Calculated properties

formula	symmetry	system	theory	N(E) within ~0.2 eV of EF [states/eV per atom]
Ta2CoSi2(100) surface	C2/m	8.4 Å thick film	HSE	0.342